{"compound": "C3Mo2SiZr2", "space_group": "P6_3/mmc", "method": "DFT-PBEsol", "D_calc [g/cm³]": 7.28, "energy relative to the most stable decomposition products [meV/atom]": 65, "N(E_F) [per eV per atom]": 0.38}
{"compound": "Nb2B", "space_group": "Cmcm", "system": "spin-orbit: if heavy", "method": "DFT-r2SCAN", "Allen-Dynes logarithmic average frequency ω_ln (r2SCAN, any SOC correction included) [meV]": 23.7, "clean-limit London penetration depth (r2SCAN, with any spin-orbit correction) [nm]": 42, "coherence length ξ of the defect-free superconductor from r2SCAN, with any correction for spin-orbit interaction [nm]": 793, "λ × mean-squared phonon energy from r2SCAN (SOC correction included, if any) [meV²]": 385}